First-principles data

Task: estimate the PET-OMat-S (machine-learned potential) result for a neutral Al monovacancy (VAl) (site 1 of 4) in ordered In0.375Ga0.125Al0.5As [Pm] (32-atom supercell, elemental reference states).
Answer: ΔEf 3.52 eV

Task: estimate the mBEEF result for a neutral Mo vacancy (site 5 of 5) in WMo11 [Immm] (24-atom cell, W-rich) (remark: doubtful: it includes the strain energy of another functional's geometry).
Answer: ΔEf 3.49 eV

Q: What does DFT-r2SCAN give for a neutral In monovacancy (VIn) (11-fold site) in In5AgLa [P4/mmm] (28-atom supercell, elemental reference states)?
A: The ΔEf is 0.80 eV.

Task: estimate the DFT-PBEsol result for a neutral Al monovacancy (VAl) in Al2PdPt2Zr3Mg [Cm] (27-atom supercell, elemental reference states).
Answer: ΔEf 2.52 eV

Task: estimate the DFT-PBEsol result for a neutral Sc monovacancy (VSc) (site 3 of 3) in BiSc5Se4 [Immm] (30-atom supercell, elemental reference states).
Answer: ΔEf 0.87 eV

Task: estimate the rSCAN result for a neutral C interstitial in Ba3Rh2BiO9 [P-3m1] (30-atom cell, from the pure elements) (remark: doubtful: it includes the strain energy of another functional's geometry).
Answer: ΔEf -0.55 eV

Q: What does r2SCAN+rVV10 give for a neutral Cu interstitial (Cu_i) in Mg2CaS3 [Immm] (30-atom supercell, elemental reference states)?
A: The ΔEf is 3.48 eV.

Q: What does PET-OMat-S (machine-learned potential) give for a neutral Sc monovacancy (VSc) in InRu3Sc2 [Cmmm] (24-atom supercell, elemental reference states)?
A: The ΔEf is 3.84 eV.

Q: What does PBEsol+D3 give for a neutral H interstitial (H_i) in ordered Cd0.4Zn0.6S0.2Te0.8 [Cm] (40-atom supercell, elemental reference states) (remark: doubtful: it includes the strain energy of another functional's geometry)?
A: The ΔEf is 0.78 eV.

Task: estimate the DFT-r2SCAN result for neutral antisite Zn on the Hg sublattice (ZnHg) (next to 3 Se and 1 Te) in Zn4Hg2SeTe5 [P3m1] (48-atom supercell, elemental reference states).
Answer: ΔEf -0.89 eV

Q: What does PET-OMat-S (machine-learned potential) give for a neutral Al monovacancy (VAl) (site 3 of 3) in Al8CoLa2 [P4/mmm] (33-atom supercell, elemental reference states)?
A: The ΔEf is 1.53 eV.

Task: estimate the PET-OMat-S (machine-learned potential) result for a neutral Rh monovacancy (VRh) in Rh2MoMg [P4/mmm] (32-atom supercell, elemental reference states).
Answer: ΔEf 2.46 eV

Task: estimate the PET-OMAD-S (machine-learned potential) result for neutral antisite W on the Ta sublattice (WTa) in Mo4W2Ta [I4mm] (35-atom supercell, elemental reference states).
Answer: ΔEf 0.34 eV

Task: estimate the DFT-r2SCAN result for a neutral Li monovacancy (VLi) in TaLi3O4 [I-43m] (32-atom supercell, elemental reference states).
Answer: ΔEf 5.45 eV

Task: estimate the DFT-r2SCAN result for a neutral Sn-on-Rh antisite (site 2 of 3) in Sr2Rh4Sn3Bi [P-4m2] (30-atom cell, from the pure elements).
Answer: ΔEf 1.43 eV

Q: What does DFT-HSE06 give for neutral antisite Au on the In sublattice (AuIn) in InAu6Hf [C2/m] (32-atom supercell, elemental reference states) (remark: doubtful: it includes the strain energy of another functional's geometry)?
A: The ΔEf is 0.67 eV.